Calculated properties

Within r²SCAN, SrAu$_2$SnS$_4$ (strontium gold tin sulfide) (C222$_1$) is found to have a hydrogenic donor binding energy of 27.1 meV, an orbit radius of a donor electron in the hydrogenic model of 16.5 Å and an effective static dielectric constant seen by a point charge of 16.8. Within r2SCAN+rVV10, Na$_2$In$_2$GeSe$_6$ (Cc) is found to have a hydrogenic donor binding energy of 67.4 meV, an orbit radius of a donor electron in the hydrogenic model of 12.2 Å and an effective static dielectric constant seen by a point charge of 8.9. Within r²SCAN, KSbO$_2$ (C2/c) is found to have a hydrogenic donor binding energy of 150.8 meV, an orbit radius of a donor electron in the hydrogenic model of 5.51 Å and an effective static dielectric constant seen by a point charge of 9.2. Within r²SCAN, CsSbO$_2$ (C2/c) is found to have a hydrogenic donor binding energy of 288.9 meV, an orbit radius of a donor electron in the hydrogenic model of 3.29 Å and an effective static dielectric constant seen by a point charge of 8.8. Within r²SCAN, Zn3WN4 (Pmn21) is found to have a hydrogenic donor binding energy of 91.8 meV, an orbit radius of a donor electron in the hydrogenic model of 6.35 Å and an effective static dielectric constant seen by a point charge of 12.3. Cd$_5$Te$_4$Se (Imm2) was studied in r2SCAN+rVV10, where its hydrogenic donor binding energy equals 11.6 meV, its orbit radius of a donor electron in the hydrogenic model equals 59.1 Å and its effective static dielectric constant seen by a point charge equals 10.5. Hf$_2$(CN$_2$)N$_2$ (P-3m1) was studied in r²SCAN, where its hydrogenic donor binding energy equals 60.2 meV, its orbit radius of a donor electron in the hydrogenic model equals 6.8 Å and its effective static dielectric constant seen by a point charge equals 17.3. Within r²SCAN, half-Heusler HoPtSb is found to have a hydrogenic donor binding energy of 1.7 meV, an orbit radius of a donor electron in the hydrogenic model of 221.0 Å and an effective static dielectric constant seen by a point charge of 19.6. Within r2SCAN+rVV10, Mg4HgSe5 (R3m) is found to have a hydrogenic donor binding energy of 35.0 meV, an orbit radius of a donor electron in the hydrogenic model of 23.5 Å and an effective static dielectric constant seen by a point charge of 8.8. Within r2SCAN+rVV10, anhydrite II (CaSO$_4$) is found to have a hydrogenic donor binding energy of 256.0 meV, an orbit radius of a donor electron in the hydrogenic model of 4.74 Å and an effective static dielectric constant seen by a point charge of 6.4. Within r2SCAN+rVV10, Ba2YGaTe5 (Cmc21) is found to have a hydrogenic donor binding energy of 19.2 meV, an orbit radius of a donor electron in the hydrogenic model of 26.2 Å and an effective static dielectric constant seen by a point charge of 14.0. Within r²SCAN, calcite-type GaBO3 (R-3c) is found to have a hydrogenic donor binding energy of 120.5 meV, an orbit radius of a donor electron in the hydrogenic model of 6.0 Å and an effective static dielectric constant seen by a point charge of 10.0. Mg$_3$ZnSe$_4$ (magnesium zinc selenide) (Pmn2$_1$) was studied in r²SCAN, where its hydrogenic donor binding energy equals 56.7 meV, its orbit radius of a donor electron in the hydrogenic model equals 17.3 Å and its effective static dielectric constant seen by a point charge equals 7.3. YSc2N3 (P-3m1) was studied in r²SCAN, where its hydrogenic donor binding energy equals 1.3 meV and its effective static dielectric constant seen by a point charge equals 59.2. Within r²SCAN, dolomite-type MgSn(BO$_3$)$_2$ is found to have a hydrogenic donor binding energy of 228.3 meV, an orbit radius of a donor electron in the hydrogenic model of 4.1 Å and an effective static dielectric constant seen by a point charge of 8.0. Sr$_4$CaO$_5$ (strontium calcium oxide) (R-3m) was studied in r²SCAN, where its hydrogenic donor binding energy equals 45.9 meV, its orbit radius of a donor electron in the hydrogenic model equals 9.2 Å and its effective static dielectric constant seen by a point charge equals 16.7. Mg$_3$SeS$_2$ (Cc) was studied in r2SCAN+rVV10, where its hydrogenic donor binding energy equals 96.2 meV, its orbit radius of a donor electron in the hydrogenic model equals 11.8 Å and its effective static dielectric constant seen by a point charge equals 6.4. LiTlCdSe$_3$ (lithium thallium cadmium selenide) (Cm) was studied in r2SCAN+rVV10, where its hydrogenic donor binding energy equals 14.8 meV, its orbit radius of a donor electron in the hydrogenic model equals 41.5 Å and its effective static dielectric constant seen by a point charge equals 11.7. Within r²SCAN, CuAlSeS (I212121) is found to have a hydrogenic donor binding energy of 47.4 meV, an orbit radius of a donor electron in the hydrogenic model of 18.1 Å and an effective static dielectric constant seen by a point charge of 8.4. Within r²SCAN, RbIn$_3$O$_5$ (rubidium indium oxide) (Pnma) is found to have a hydrogenic donor binding energy of 32.9 meV, an orbit radius of a donor electron in the hydrogenic model of 17.3 Å and an effective static dielectric constant seen by a point charge of 12.7. Y$_2$ScN$_3$ (yttrium scandium nitride) (P-3m1) was studied in r²SCAN, where its hydrogenic donor binding energy equals 0.9 meV, its orbit radius of a donor electron in the hydrogenic model equals 109.8 Å and its effective static dielectric constant seen by a point charge equals 69.4. Within r²SCAN, Zn$_2$SnGeP$_4$ (I-4) is found to have a hydrogenic donor binding energy of 22.6 meV, an orbit radius of a donor electron in the hydrogenic model of 25.2 Å and an effective static dielectric constant seen by a point charge of 12.6. Within r2SCAN+rVV10, MgZn$_2$Te$_3$ (magnesium zinc telluride) (Cc) is found to have a hydrogenic donor binding energy of 24.5 meV, an orbit radius of a donor electron in the hydrogenic model of 31.8 Å and an effective static dielectric constant seen by a point charge of 9.2. Ag$_2$InGaTe$_2$Se$_2$ (C2) was studied in r2SCAN+rVV10, where its hydrogenic donor binding energy equals 7.9 meV, its orbit radius of a donor electron in the hydrogenic model equals 77.8 Å and its effective static dielectric constant seen by a point charge equals 11.6. Mg$_2$HgZn$_2$Se$_5$ (magnesium mercury zinc selenide) (C2) was studied in r2SCAN+rVV10, where its hydrogenic donor binding energy equals 25.2 meV, its orbit radius of a donor electron in the hydrogenic model equals 29.5 Å and its effective static dielectric constant seen by a point charge equals 9.7. AgZn$_2$InTe$_4$ (silver zinc indium telluride) (I-4) was studied in r2SCAN+rVV10, where its hydrogenic donor binding energy equals 10.0 meV, its orbit radius of a donor electron in the hydrogenic model equals 64.0 Å and its effective static dielectric constant seen by a point charge equals 11.3. CaSn(BO$_3$)$_2$ (R-3) was studied in r²SCAN, where its hydrogenic donor binding energy equals 210.2 meV, its orbit radius of a donor electron in the hydrogenic model equals 4.3 Å and its effective static dielectric constant seen by a point charge equals 8.5. Mg$_2$CdSe$_3$ (magnesium cadmium selenide) (Cmc2$_1$) was studied in r2SCAN+rVV10, where its hydrogenic donor binding energy equals 53.2 meV, its orbit radius of a donor electron in the hydrogenic model equals 18.1 Å and its effective static dielectric constant seen by a point charge equals 7.5. Within r2SCAN+rVV10, ScInS$_3$ (scandium indium sulfide) (Fddd) is found to have a hydrogenic donor binding energy of 31.2 meV, an orbit radius of a donor electron in the hydrogenic model of 10.4 Å and an effective static dielectric constant seen by a point charge of 21.0. Within r2SCAN+rVV10, MgHgS$_2$ (magnesium mercury sulfide) (P-4m2) is found to have a hydrogenic donor binding energy of 20.6 meV, an orbit radius of a donor electron in the hydrogenic model of 29.6 Å and an effective static dielectric constant seen by a point charge of 11.9. CaGeO3 wollastonite (P-1) was studied in r²SCAN, where its hydrogenic donor binding energy equals 153.9 meV, its orbit radius of a donor electron in the hydrogenic model equals 6.4 Å and its effective static dielectric constant seen by a point charge equals 7.6. Within r²SCAN, SrCuScS3 (Cmcm) is found to have a hydrogenic donor binding energy of 49.8 meV, an orbit radius of a donor electron in the hydrogenic model of 8.4 Å and an effective static dielectric constant seen by a point charge of 17.3.